## WIr2Pt4 [C2/m, monoclinic]
r²SCAN results
density of states at the Fermi level with spin-orbit coupling: 0.72 per eV per atom
cohesion energy calculated with SO coupling: 6.02 eV atom⁻¹

## HfTaCo [Fmmm]
r²SCAN results
density of states at the Fermi level with spin-orbit coupling: 0.74 per eV per atom
cohesion energy calculated with SO coupling: 6.24 eV atom⁻¹

## Y4Pt3Cu [Pm, monoclinic]
r²SCAN results
density of states at the Fermi level with spin-orbit coupling: 0.57 per eV per atom
cohesion energy calculated with SO coupling: 5.54 eV atom⁻¹

## Mg2PtGa6 [C2/m, monoclinic]
r²SCAN results
density of states at the Fermi level with spin-orbit coupling: 0.31 per eV per atom

## CaSc3Pt4 [P4/mmm, tetragonal]
r²SCAN results
density of states at the Fermi level with spin-orbit coupling: 0.51 per eV per atom
cohesion energy calculated with SO coupling: 5.50 eV atom⁻¹

## Ca3La2Au2 [C2/m, monoclinic]
r²SCAN results
density of states at the Fermi level with spin-orbit coupling: 0.79 per eV per atom

## SrCoIrAs2 [I-4m2, tetragonal]
r²SCAN results
density of states at the Fermi level with spin-orbit coupling: 0.45 per eV per atom

## Y4SnGe2 [I-42d]
r²SCAN results
density of states at the Fermi level with spin-orbit coupling: 0.08 per eV per atom

## Zr5AuIn4 [P4/mmm, tetragonal]
r²SCAN results
density of states at the Fermi level with spin-orbit coupling: 0.56 per eV per atom

## AgAu12Zn3 [P4/mmm]
r²SCAN results
density of states at the Fermi level with spin-orbit coupling: 0.32 per eV per atom

## Ag4Au4Ga [I4/mmm, tetragonal]
r²SCAN results
density of states at the Fermi level with spin-orbit coupling: 0.27 per eV per atom

## Y8SnBi3Te4 [R-3m, rhombohedral]
r2SCAN+rVV10 results
density of states at the Fermi level with spin-orbit coupling: 0.36 per eV per atom